Simulation summary

DFT-PBEsol run on In2B3P5 (space group Imm2) finished: elastic-constant Debye temperature T_D = 471.5 K